DFT results

r2SCAN gives ZrFe6Ge4 (space group R-3m) a shear modulus μ of 62 GPa and a Young's modulus of elasticity of 164 GPa.
r2SCAN+rVV10 predicts that LiSi2P3 (space group Cc) has a shear modulus μ of 42 GPa and a Young's modulus of elasticity of 105 GPa.
r2SCAN gives rock-salt PbPo a bulk modulus K of 39 GPa.
perturbation theory (r2SCAN) gives ordered Mg0.25Zn0.75S (space group P-43m) an ε∞ used in AMSET of 5.0.
an optimally tuned hybrid with spin-orbit coupling gives Rb2W2O7 (space group P21/c) a calculated Eg of 4.7 eV.
PBEsol gives CuYSi (space group P63/mmc) a shear modulus μ of 62 GPa and a Young's modulus of elasticity of 156 GPa.
r2SCAN predicts that Sc2MgS3 (space group C2/m) has a magnetic moment of 0.0 μ_B/atom.
r2SCAN+rVV10 predicts that SiSe (space group P21/c) (temperature: 300) has a phonon thermal conductivity along the c axis at 300 K from r2SCAN Boltzmann transport calculations of 9.93 W m⁻¹ K⁻¹.
r2SCAN+rVV10 gives Bi3Pt2Ca3 (space group Cmcm) an E_form of -0.8 eV per atom.
r2SCAN predicts that Pr3PS2 (space group Immm) has a phonon-limited resistivity at 300 K along the most conductive direction (r2SCAN, with any spin-orbit correction) of 17.09 μΩ-cm.
r2SCAN predicts that the (211) surface plane of RhHf (space group Pm-3m) has a surface formation energy of 1.8 J/m².
r2SCAN, for the best-conducting or the mean polarisation gives Al16Pd3Y4 (space group P4/mmm) (remark: above a zero of ε1 at 0.61 eV that is too damped to count) an energy ħω_pl of the lowest plasma resonance (highest-conductivity or mean polarisation) of 15.41 eV.
HSE06 predicts that Ta2BaO6 (space group P-31m) (temperature: 300) has a largest eigenvalue of the κl tensor at 300 K (HSE06 + BTE) of 4.21 W m⁻¹ K⁻¹, a directionally averaged lattice thermal conductivity κL of the isotopically pure crystal at 300 K from the HSE06 phonon BTE of 3.42 W m⁻¹ K⁻¹, a HSE06-BTE ratio of four-phonon to total scattering for heat-conducting modes at T = 300 K of 15.8 %, a phonon MFP at 50% of cumulative κL at 300 K from the HSE06 Boltzmann transport equation of 13.6 nm, a lattice thermal conductivity κa at 300 K (Boltzmann transport, HSE06 hybrid functional) of 4.21 W m⁻¹ K⁻¹ and a lattice contribution to the thermal conductivity along b at 300 K (Boltzmann transport, HSE06 hybrid functional) of 4.21 W m⁻¹ K⁻¹.
r2SCAN+rVV10 gives Ga3AlSb4 (space group P-43m) (gap: own, wavelength: 589, thickness: 500) a calculated blueshift of the optical absorption onset from the electronic band gap of 0.16 eV, a calculated Kane energy at the minimum direct band gap of 14.54 eV, a RI at 589 nm of 4.57 and a birefringence (λ = 589 nm) of 0.000.
PBEsol predicts that the (12-32) surface plane of Al3NiZr2 (space group R-3m) (without spin polarization) has a work function of 4.0 eV.
r2SCAN predicts that Zn3Ag2Ca (space group P6/mmm) has a crystal density of 6.79 g/cm^3, a formation energy with respect to competing phases of -1 meV/atom, a cohesion energy of 2.28 eV per atom and a D(EF) of 0.39 per eV per atom.
r2SCAN predicts that the (100) surface plane of zinc-blende MnTe has a surface formation energy of 0.4 J/m².
optB86b-vdW gives Bi2Te3 (space group C2/m) a crystal density of 7.85 g/cm^3, a formation energy with respect to competing phases of 61 meV/atom and a D(EF) of 0.02 per eV per atom. Measurements on Bi2Te3 (tellurobismuthite, Bi2Te2S type, R-3m) find a density of 7.862 g/cm³ (298 K, X-ray diffraction).
HSE06 predicts that GaKPH (space group P3m1) has an atomic volume of 20 A^3/atom.
r2SCAN gives the (210) surface plane of pyrochlore Ru2Y2O7 (remark: may be polar) a surface formation energy of 1.8 J/m².
r2SCAN+U predicts that V2ScO4 (space group I41/amd) has a crystal density of 4.41 g/cm^3, a formation energy with respect to competing phases of 27 meV/atom and a D(EF) of 0.14 per eV per atom.
r2SCAN gives Mn2Ba3O8 (space group R-3m) a cutoff MFP giving half of the total lattice thermal conductivity at 300 K by the BTE with the r2SCAN meta-GGA of 7.1 nm and a four-phonon scattering fraction for heat-carrying modes at 300 K from the Boltzmann transport equation with r2SCAN of 30.4 %.
LDA gives HgPbSe (space group Cmme) a shear modulus μ of 17 GPa and a Young's modulus of elasticity of 45 GPa.
r2SCAN gives NiVO4 (space group C2/m) an E_form of -1.9 eV per atom.
r2SCAN predicts that the (011) surface plane of Ni5Sc9Ge8 (space group Immm) (without spin polarization) has a surface formation energy of 1.5 J/m².
r2SCAN predicts that PdK2C2 (space group P-3m1) has a crystal density of 2.91 g/cm^3, a formation energy with respect to competing phases of -25 meV/atom and a cohesion energy of 4.27 eV per atom.
HSE06 gives CdCu2SiS4 (space group I-42m) a calculated Eg^dir of 2.30 eV, a crystal density of 4.23 g/cm^3 and a formation energy with respect to competing phases of -28 meV/atom. Measurements on CdCu2SiS4 (orthorhombic, Pmn21) find a band gap of 2.45 eV. Measurements on CdCu2SiS4 (wurtz-stannite, Pmn21) find a density of 4.258 g/cm³ (300 K, X-ray).
r2SCAN, with independent particles gives AgNdAs2 (space group P4/nmm) an extinction coefficient κ of the film at a wavelength of 193 nm of 2.02, an index of refraction of the film at 193 nm of 1.49 and a thickness for OD 3 at 193 nm of 54 nm.
HSE06 gives InNaK2As2 (space group Ibam) a calculated Eg of 1.3 eV.
LDA gives HfTeS (space group P3m1) a calculated Eg of 0.0 eV.
r2SCAN predicts that the (40-3) surface plane of Th4B2C4O (space group C2/m) has a surface formation energy of 1.4 J/m².
r2SCANh predicts that Mg3Li2Si2 (space group R3m) has a magnetic moment of 0.0 μ_B/atom.